Calculated properties

[rVV10] trigonal ZrSn3S7Se (space group P3m1): formation energy = -0.77 eV per atom
[r2SCAN] cubic ZrCu2Cd (space group Fm-3m): formation energy = -0.18 eV per atom
[LDA] monoclinic Sr4Br3Cl5 (space group Pm): formation energy = -2.78 eV per atom
[r2SCAN] monoclinic In2Ga2AsSb3 (space group Pm): formation energy = -0.23 eV per atom
[MS1] trigonal RaSrPd2O6 (space group P3m1): formation energy = -1.61 eV per atom
[PBEsol] orthorhombic Cs2Pd2CoS4 (space group Fmmm): formation energy = -0.77 eV per atom
[HSE06] Ag2Ni3In (space group R-3m) (remark: doubtful: it includes the strain energy of another functional's geometry): formation energy = 0.16 eV per atom
[HSE06] K2BaMoWO8 (space group R3m): formation energy = -2.38 eV per atom
[PBEsol] rhombohedral NaSbSSe (space group R3m): formation energy = -0.63 eV per atom
[r2SCAN] cubic Ba2IrPdO6 (space group Fm-3m) (remark: not the ground state): formation energy = -1.70 eV per atom
[r2SCAN] orthorhombic HfTa3CN3 (space group Amm2): formation energy = -1.18 eV per atom
[PBEsol] MgZn2SSeTe (space group P1): formation energy = -0.76 eV per atom
[rev-vdW-DF2] tetragonal RuNiCuAl3 (space group P4mm): formation energy = -0.54 eV per atom
[r2SCAN] Nb2IrCo5 (space group Amm2): formation energy = -0.12 eV per atom
[r2SCAN+SOC] orthorhombic Ta2AlW6Ti3 (space group Imm2): formation energy = -0.03 eV per atom
[HSE06] cubic MgNbCu4 (space group F-43m) (remark: doubtful: it includes the strain energy of another functional's geometry): formation energy = 0.15 eV per atom
[TPSS] hexagonal TiIrAs (space group P-62m) (remark: doubtful: it includes the strain energy of another functional's geometry): formation energy = -0.68 eV per atom
[HSE06] tetragonal InAl4Sb5 (space group I-4): formation energy = -0.28 eV per atom
[SCAN] rhombohedral Ti2Nb2Ru (space group R-3m) (remark: doubtful: it includes the strain energy of another functional's geometry): formation energy = -0.26 eV per atom
[LDA] half-Heusler YNiSb: formation energy = -1.00 eV per atom
[PBEsol] hexagonal CoWP2 (space group P63/mmc): formation energy = -0.63 eV per atom
[r2SCAN] orthorhombic Ru3Zn2Si (space group Cmmm): formation energy = -0.23 eV per atom
[PBEsol] orthorhombic Lu2MnCo2 (space group Immm): formation energy = -0.19 eV per atom
[HSE06] tetragonal WCu2Al (space group P4mm) (remark: doubtful: it includes the strain energy of another functional's geometry): formation energy = 0.06 eV per atom